polar orthorhombic (Pca21) Hf0.5Zr0.5O2 with Sc on 9.38% of the cation sites and V on 9.38% of the cation sites, stress-free, one quasi-random Hf13Zr13Sc3V3O64 cell; PBEsol (remark: not checked against measurements; uncertain, as one strain is very soft); bulk modulus (Voigt–Reuss–Hill average): 152 GPa; shear modulus (Voigt–Reuss–Hill average): 60 GPa
polar o-phase HfO2 (Pca2_1) doped with Mg on 3.12% of cation sites, with 1.56% of the O sites vacant for charge compensation and a further 3.12% vacant uncompensated, cell and ions relaxed to zero stress, single Hf31MgO61 SQS cell; PBEsol (remark: not checked against measurements); bulk modulus (Voigt–Reuss–Hill average): 207 GPa; shear modulus (Voigt–Reuss–Hill average): 102 GPa
yttrium and cerium co-doped monoclinic HfO2 (P21/c) on 6.25% and 3.12% of cation sites respectively, with 1.56% of O sites vacant for charge compensation, cell and ions relaxed to zero stress, single Hf29Y2CeO63 SQS cell; r²SCAN+rVV10 (remark: not checked against measurements); bulk modulus (Voigt–Reuss–Hill average): 184 GPa; shear modulus (Voigt–Reuss–Hill average): 97 GPa
Sr-doped t-ZrO2 (P42/nmc) with 3.12% cation substitution, 1.56% charge-compensating and 1.56% uncompensated O vacancies per O site, cell and ions relaxed to zero stress, single Zr31SrO62 SQS cell; r²SCAN+rVV10 (remark: not checked against measurements); bulk modulus (Voigt–Reuss–Hill average): 188 GPa; shear modulus (Voigt–Reuss–Hill average): 69 GPa
polar orthorhombic (Pca21) HfO2 with Al on 6.25% of the cation sites and W on 3.12% of the cation sites, stress-free, one quasi-random Hf29Al2WO64 cell; r²SCAN+rVV10 (remark: not checked against measurements; uncertain, as one strain is very soft); bulk modulus (Voigt–Reuss–Hill average): 202 GPa; shear modulus (Voigt–Reuss–Hill average): 110 GPa
polar orthorhombic (Pca21) ZrO2 with Al on 6.25% of the cation sites and Cl on 3.12% of the anion sites, stress-free, one quasi-random Zr30Al2O62Cl2 cell; r²SCAN (remark: not checked against measurements; uncertain, as one strain is very soft); bulk modulus (Voigt–Reuss–Hill average): 166 GPa; shear modulus (Voigt–Reuss–Hill average): 85 GPa
Hf0.5Zr0.5O2 (polar orthorhombic, No. 29) doped with Ga and P on 6.25% and 6.25% of the cation sites respectively, cell and ions relaxed to zero stress, single Hf14Zr14Ga2P2O64 SQS cell; PBEsol (remark: not checked against measurements); bulk modulus (Voigt–Reuss–Hill average): 181 GPa; shear modulus (Voigt–Reuss–Hill average): 81 GPa
polar orthorhombic (Pca21) HfO2 with Y on 3.12% of the cation sites and F on 1.56% of the anion sites, stress-free, one quasi-random Hf31YO63F cell; LDA (remark: not checked against measurements); bulk modulus (Voigt–Reuss–Hill average): 236 GPa; shear modulus (Voigt–Reuss–Hill average): 118 GPa
HfO2 (polar orthorhombic, No. 29) doped with Ca and Ta on 6.25% and 12.5% of the cation sites respectively, cell and ions relaxed to zero stress, single Hf26Ta4Ca2O64 SQS cell; r²SCAN+rVV10 (remark: not checked against measurements; the atoms moved further after the cell was relaxed, which leaves some stress); bulk modulus (Voigt–Reuss–Hill average): 213 GPa; shear modulus (Voigt–Reuss–Hill average): 112 GPa
gallium and scandium co-doped monoclinic Hf0.5Zr0.5O2 (P21/c) on 3.12% and 3.12% of cation sites respectively, with 1.56% of O sites vacant for charge compensation, cell and ions relaxed to zero stress, single Hf15Zr15GaScO63 SQS cell; r²SCAN+rVV10 (remark: not checked against measurements); bulk modulus (Voigt–Reuss–Hill average): 189 GPa; shear modulus (Voigt–Reuss–Hill average): 95 GPa
polar orthorhombic (Pca21) ZrO2 with Sr on 6.25% of the cation sites and Ta on 12.5% of the cation sites, stress-free, one quasi-random Zr26Ta4Sr2O64 cell; PBEsol (remark: not checked against measurements); bulk modulus (Voigt–Reuss–Hill average): 193 GPa; shear modulus (Voigt–Reuss–Hill average): 90 GPa
m-HfO2 (P21/c) with 1.56% S on the anion sublattice, supercell of Hf32O63S, σ_ij = 0 for all components; r²SCAN+rVV10 (remark: not checked against measurements); bulk modulus (Voigt–Reuss–Hill average): 187 GPa; shear modulus (Voigt–Reuss–Hill average): 105 GPa
orthorhombic Pca2_1 HfO2 with Y and Ge on 12.5% and 6.25% of the cation sites and compensating V_O on 3.12% of the O sites, cell and ions relaxed to zero stress, single Hf26Y4Ge2O62 SQS cell; r²SCAN (remark: not checked against measurements); bulk modulus (Voigt–Reuss–Hill average): 190 GPa; shear modulus (Voigt–Reuss–Hill average): 88 GPa
polar orthorhombic (Pca21) Hf0.5Zr0.5O2 with Tb on 18.8% of the cation sites and compensating vacancies on 4.69% of the O sites, stress-free, one quasi-random Hf13Zr13Tb6O61 cell; PBEsol (remark: not checked against measurements; the polar phase is strongly distorted; a more distorted form of the stress-free polar phase is lower); bulk modulus (Voigt–Reuss–Hill average): 190 GPa; shear modulus (Voigt–Reuss–Hill average): 76 GPa